At the r²SCAN+rVV10 level, an SnS-type monolayer of PbSnSe2 (Sn and Se above, Pb and Se below) (in a form with no polar shift, on its own relaxed lattice) (remark: not checked against measurements) shows a total energy with respect to the polar structure of 14.23 meV per 4-atom cell.
According to r²SCAN+rVV10, a SnSiSSe monolayer of the SnS structure type whose top side carries Si and S and whose bottom side carries Sn and Se (in a form that is relaxed from a start with the two planes slid opposite ways, and the metals close together between the chalcogens, on the polar form's lattice) (remark: not checked against measurements; the gap closes away from the polar form, so it's sensitive to the k-mesh) has a total energy with respect to the polar structure of -260.07 meV per 4-atom cell.
At the r²SCAN+rVV10 level, 2D SnGeSe₂ (SnS prototype), top Ge+Se, bottom Sn+Se (in a form with the polar displacement along the diagonal, on its own relaxed lattice) (remark: not checked against measurements) shows a total energy with respect to the polar structure of 53.47 meV per 4-atom cell.
According to PBEsol, 2D SnGeTe₂ (SnS prototype), top Ge+Te, bottom Sn+Te (in a form with the polar displacement turned along the zigzag axis, on the polar form's lattice) (remark: not checked against measurements) has a total energy with respect to the polar structure of 13.70 meV per 4-atom cell.
At the r²SCAN+rVV10 level, an SnS-type monolayer of SnGeSSe (Ge and S above, Sn and Se below) (in a form that is relaxed from a start with the two planes slid opposite ways, and the metals close together between the chalcogens, on the polar form's lattice) (remark: not checked against measurements) shows a total energy with respect to the polar structure of 15.13 meV per 4-atom cell.